Calculated properties

## CH$_3$N(CH$_3$)CH$_2$C(CH$_3$)(O)O + O → CH$_3$N(CH$_3$)CHC(CH$_3$)(O)O + OH reaction with all species adsorbed on Cu(111)
r2SCAN+rVV10//rev-vdW-DF2 results
remark: the same calculation in rev-vdW-DF2 missed its lab check
activation barrier with respect to the separately adsorbed reactants: 1.32 eV

## amorphous In-Ga-Zn oxide (In:Ga:Zn = 3:1:1), Zn atom (bonded to 5 O; 3.36 Å from the defect) at an O vacancy holding one H (charge +1; as H on metal; the missing O was bonded to 2 In and 1 Zn; nearest metals In at 1.8 Å, Zn at 1.9 Å, In at 2.1 Å, In at 3.3 Å and Zn at 3.4 Å)
r2SCAN results
remark: not checked against measurements; a learned potential made the glass; includes a lasting rearrangement of the glass; without the cell's charged background, about 0.2 eV higher per unit of positive charge; with the core hole its sign may differ
initial-state chemical shift of the Zn 1s binding energy from its mean in the defect-free film: -0.11 eV
defect-induced initial-state shift in the Zn 1s binding energy of the same atom: 0.09 eV

## AlN (space group P6$_3$mc), periodically ordered alloy containing 1 Si_Al per 8 Al lattice sites, wurtzite phase, neutral Al$_7$SiN$_8$ cell with P3m1 symmetry, sheared on the (10$\bar{1}$0) plane in the [$\bar{1}$2$\bar{1}$0] direction, all other stresses relaxed to zero
PBEsol results
shear stress (true) at 21% applied shear strain: 15.2 GPa
shear stress (true) at 24.5% applied shear strain: 15.5 GPa
shear stress (true) at 26.2% applied shear strain: 15.2 GPa
shear stress (true) at 28% applied shear strain: 14.5 GPa

## C on Se's site in free-standing monolayer 2H-WSe2
HSE06 results
remark: such sites, shapes and spins missed their lab check
net spin polarization N_↑ − N_↓ in the -2 charge state: 0.0 μ_B
separation between the C atom and its closest neighbour, W, for q = -2: 2.01 Å
Bader partial charge on the C atom, cell charge -2: -1.22 e

## gaseous Ti(C5Me5)(C6H13N2)(Me)2 (C6H13N2 has SMILES CCN=C(C)[N-]CC), from the crystal with space group P212121, 4 formula units per primitive cell, hypothetical packing copied from the Hf analogue
r2SCAN on an unrelaxed geometry taken from a crystal results
energy of the S = 1 state relative to the S = 0 state: 200 kJ/mol

## dissociation of adsorbed CI into C* and I* on Ru(0001)
harmonic transition-state theory on rev-vdW-DF2 results
remark: this method missed its lab check on barriers; no saddle was found on the path
200 °C forward rate constant, log10(k/s⁻¹): 13.0
300 °C forward rate constant, log10(k/s⁻¹): 13.1
400 °C forward rate constant, log10(k/s⁻¹): 13.1
300 °C reverse rate constant per site at unit coverages, log10(k/s⁻¹): -3.4

## reaction Rh(cod)* + O* → Rh* + cyclo[CH(O)CH2CH2CHCHCH2CH2CH]* on Rh(111), cod: 1,5-cyclooctadiene
harmonic transition-state theory on RPBE//rev-vdW-DF2 results
remark: a much lower path may exist; only an estimate, as no saddle converged
base-10 logarithm of the per-site forward rate constant in s⁻¹ at 200 °C and unit coverages: -22.1
base-10 logarithm of the per-site forward rate constant in s⁻¹ at 300 °C and unit coverages: -16.2
base-10 logarithm of the per-site forward rate constant in s⁻¹ at 400 °C and unit coverages: -12.1
300 °C reverse rate constant per site at unit coverages, log10(k/s⁻¹): 4.2

## amorphous mixed oxide of indium, gallium and zinc in the atomic proportions 1:4:1, In atom (neighbours O at 2.08, 2.14, 2.16 and 2.39 Å; nearest metal Zn at 3.24 Å; 2.04 Å from the defect) with the most spin in its sphere at an O vacancy (charge +1; the missing O was bonded to 1 In, 1 Ga and 1 Zn; nearest metals In at 2.0 Å, Ga at 2.1 Å, Zn at 2.2 Å, Ga at 3.3 Å and Ga at 3.7 Å)
LAK on r2SCAN geometries results
remark: not checked against measurements; a learned potential made the glass; the isotropic part lacks core polarization; this form is never the stable one in HSE06
isotropic part of the ¹¹⁵In hyperfine tensor: 4187 MHz
¹¹⁵In hyperfine interaction along the principal axis of weakest coupling: 4102 MHz
¹¹⁵In A-tensor principal value (middle by absolute value): 4106 MHz
¹¹⁵In hyperfine interaction along the principal axis of strongest coupling: 4353 MHz

## amorphous InGaZnO4 of low density (4.75 g/cm³), Ga atom (with a share of the trapped electrons; neighbours O at 1.89, 1.90 and 1.91 Å; nearest metal Zn at 2.49 Å; 3.44 Å from the defect) at interstitial H (charge -1; as a hydroxyl; nearest metals In at 2.5 Å, Zn at 2.6 Å, In at 2.8 Å, Zn at 2.8 Å and Zn at 2.8 Å)
r2SCAN ΔSCF results
remark: not checked against measurements; a learned potential made the glass; metals trap two of the electrons, and in HSE06 such forms are almost never as stable as charge +1; includes a lasting rearrangement of the glass; without the cell's charged background, about 0.2 eV higher per unit of positive charge
XPS chemical shift ΔE$_b$ of the Ga 2p level relative to its mean in the defect-free film: -1.06 eV

## SiMe3Cl adsorbed on bare θ-TaN(0001), ending in Ta, molecularly adsorbed at 1.12 per nm²
vdW-DF2 results
remark: the surface is metastable, as it has a lower form; at best metastable, as a reacted form is lower in r2SCAN+rVV10
shortest bond from adsorbate Cl to surface Ta: 2.88 Å

## MoF$_6$ adsorbed at the hydroxylated (111) facet of bixbyite-structured Y$_2$O$_3$ bearing 3.1 bridging OH groups per nm², molecularly adsorbed at 0.52 per nm²
rev-vdW-DF2//r2SCAN+rVV10 results
remark: not checked against measurements; a bond of the surface opens
adsorption energy, negative when adsorption is favourable: -3.40 eV

## conversion of cyclo[CH(SiH)CHCHCHCH]* to cyclo[CH(Si)CHCHCHCH]* + H* over Si-terminated t-MoSi$_2$(112) (t = tetragonal)
rev-vdW-DF2 results
remark: this method missed its lab check; the surface itself rearranges; the barrier may be too low, as DFT didn't follow the whole path
energy barrier for the surface reaction from the adsorbed initial state: 0.77 eV

## dissociation of adsorbed OOH into adsorbed O$_2$ and H on W(110)
r2SCAN+rVV10//rev-vdW-DF2 results
remark: the same calculation in rev-vdW-DF2 missed its lab check; only an estimate, as no saddle converged; the top lies below the separated reactants or products
energy barrier for the surface reaction from the adsorbed initial state: -0.02 eV

## polar o-phase (Pca21) HfO$_2$ (100) film with 6 layers of metal ions and vacuum on both sides, polar axis c, 1×2 cell, bare, doped with 1 Ti for Hf per 51 Å² cell, dopants in the second cation layer
r2SCAN+rVV10 results
remark: not checked against measurements
average effective coordination number of Ti: 5.2
average bond length around titanium: 1.949 Å
⟨q$_{Bader}$⟩ of Ti: 2.33 e
mean bond-vector change far from the dopant atoms: 0.01 Å

## rutile-type TiO$_2$–HfO$_2$ superlattice with (001) interfaces, 5 + 1 cation planes per period, cell relaxed to zero stress, C2/m
r2SCAN+rVV10 results
remark: not checked against measurements; the rutile cell can't hold a distortion that may lower it
average Ti–ligand bond length: 1.956 Å
minimum first-shell bond length R$_{min}$ of Ti: 1.897 Å
effective coordination number of Ti: 5.9
maximum deviation of titanium from its ideal crystallographic position: 0.11 Å
average Hf–ligand bond length: 2.063 Å
minimum first-shell bond length R$_{min}$ of Hf: 2.057 Å

## Al$_2$O$_3$/GaN(0001) interface with a nearby oxygen vacancy, amorphous Al$_2$O$_3$ on GaN(000$\bar{1}$) (N face), interface no. 2, 1.1 Å from the interface into the Al$_2$O$_3$, site with 3 Al nearest neighbours
HSE06 results
remark: one site in one model; this method missed its lab check
isotropic HFCC (27Al) of the atom with the largest spin population, charge state +1: 278.2 MHz

## bare monoclinic HfO2(001), ordered monolayer of the thiol C6H6S (R-SH → RS* + H*, R = phenyl, H* on a surface anion), 2.53 molecules per nm², 2 per cell
optB88-vdW on rev-vdW-DF2 geometries results
remark: not checked against measurements; includes a rearrangement of the surface
monolayer formation energy per molecule from the uncoated substrate and the vapor (negative values favorable): -2.02 eV

## gaseous SnF4, name: tin tetrafluoride
binary-encounter-Bethe (BEB) theory on Hartree-Fock orbitals with an ωB97M-V threshold results
remark: not checked against measurements
electron energy at the ionization cross section maximum: 116 eV

## MgAl2 (space group I41/amd), (101) top surface, current along [010], single crystal with fully diffuse surfaces
r2SCAN + a Boltzmann size-effect model results
remark: not checked against measurements; its bulk resistivity comes from a calculation that missed its lab check
ρ$_{film}$ (5 nm, 295 K): 11.3 μΩ·cm
ρ$_{film}$ (10 nm, 295 K): 8.48 μΩ·cm
ρ$_{film}$ (20 nm, 295 K): 6.93 μΩ·cm

## diamond cubic Si (space group Fd-3m), Zn on Si's site next to interstitial F, charge -1, C1 symmetry, atom: the defect's F, with 1 Si and 1 Zn as neighbours
r2SCAN results
largest eigenvalue of the on-site force-constant matrix (all other atoms held fixed): 31.8 eV/Å²
self-force constant along the middle principal axis with the rest of the lattice frozen: 1.23 eV/Å²
smallest eigenvalue of the on-site force-constant matrix with all other atoms held fixed: 0.64 eV/Å²

## sapphire (Al$_2$O$_3$), interstitial Fe, charge 0, spin 1, about S6 symmetry, nucleus: Al with 6 O at 1.85 to 1.98 Å, 2.79 Å from the atom with the most spin, mean of 6 alike
DD-PBE0 on HSE06 geometries results
²⁷Al quadrupolar coupling constant: 1.86 MHz
Voronoi spin population of the atom: -0.004 electrons

## O3-NiO$_2$
RPBE//rev-vdW-DF2 results
remark: not checked against measurements
harmonic formation free energy at 200 °C relative to solid Ni and gaseous O$_2$ at 1 bar: -0.217 eV per atom
harmonic formation free energy at 300 °C relative to solid Ni and gaseous O$_2$ at 1 bar: -0.151 eV per atom
harmonic formation free energy at 400 °C relative to solid Ni and gaseous O$_2$ at 1 bar: -0.086 eV per atom

## amorphous mixed oxide of indium, gallium and zinc in the atomic proportions 1:1:2, O atom (bonded to 1 In, 1 Ga and 2 Zn; 3.61 Å from the defect) at interstitial H (charge -1; as a hydroxyl; nearest metals Zn at 2.6 Å, Zn at 2.6 Å, Ga at 2.6 Å, Ga at 2.6 Å and In at 2.9 Å)
HSE06 on r2SCAN geometries results
remark: such values missed their lab check; a learned potential made the glass; metals trap two of the electrons, and in HSE06 such forms are almost never as stable as charge +1; includes a lasting rearrangement of the glass
¹⁷O C_Q: 4.16 MHz

## β-Si$_3$N$_4$(0001) surface terminated with 6.0 NH$_2$ and 6.0 NH per nm², band of the Hf-N stretch of NH2 bonded to Hf (mixed with the rock of NH2 bonded to Hf and Si; motion of the slab's own bonds; one mode per cell) at the reacting site after the step N-HfCl3* + NH3 → N-HfCl2(NH2)* + HCl (earlier: HfCl4 binds at N-H and loses Cl as HCl), A$_{cell}$ = 1.5 nm²
PBEsol results
remark: the product may have lower forms
mean length of the bonds involved in the stretch: 2.118 Å